Computed values

## NiAu6 (C2/m)
r2SCAN meta-GGA results
remark: elastically unstable
elastic constant (C11): 198 GPa
elastic constant (C12): 106 GPa
elastic constant (C13): 134 GPa
elastic constant (C22): 194 GPa
elastic constant (C23): 96.1 GPa
elastic constant (C33): 205 GPa

## Sc2Pd3Cu3 (Pmmm)
r2SCAN meta-GGA results
mean interband ε2 from 800 to 2500 nm: 28

## Sc4MoSi3 (I4/mcm)
r2SCAN meta-GGA results
reflectance (450 nm): 46 %
reflectance (550 nm): 46 %
reflectance (633 nm): 47 %
reflectance (650 nm): 47 %

## KLiSe2 (I-42d)
r²SCAN+rVV10 results
permittivity at 633 nm (ε1): 0.20
permittivity at 633 nm (ε2): 0.36

## Mg14AgAl (P4/mmm, #123)
r2SCAN meta-GGA results
formation energy: 0.0 eV per atom

## KTbHgBr6 (P-31c, #163)
r²SCAN+rVV10 results
electron effective mass: 1.10 electron masses

## MgMn3Cl8 (R-3m, #166)
r²SCAN+U+rVV10 results
formation energy: -1.8 eV per atom

## CaIrIn (P-62m)
r2SCAN meta-GGA results
permittivity at 633 nm (ε1): -1.6
permittivity at 633 nm (ε2): 20

## LaRu2Al10 (Cmcm, #63)
r2SCAN meta-GGA results
mean Bader charge (La): 1.29 e
mean Bader charge (Ru): -4.84 e
mean Bader charge (Al): 0.84 e

## Ba2CuSi (Amm2, #38)
r2SCAN meta-GGA results
electrons per atom (filled shells, Ba 5p): 6.0
band centre from the Fermi level (filled shells, Ba 5p): -14.30 eV
electrons per atom (filled shells, Cu 3d): 9.8
band centre from the Fermi level (filled shells, Cu 3d): -3.25 eV
electrons per atom (filled shells, Si 3p): 4.1
band centre from the Fermi level (filled shells, Si 3p): -2.00 eV

## Ti3CoNi2 (P-3m1, #164)
r2SCAN meta-GGA results
electrons per atom (filled shells, Ti 3d): 3.0
band centre from the Fermi level (filled shells, Ti 3d): -2.18 eV
electrons per atom (filled shells, Co 3d): 7.8
band centre from the Fermi level (filled shells, Co 3d): -2.64 eV
electrons per atom (filled shells, Ni 3d): 8.8
band centre from the Fermi level (filled shells, Ni 3d): -2.59 eV

## C19H20O4 (P1)
r²SCAN+rVV10 results
bulk modulus: 14 GPa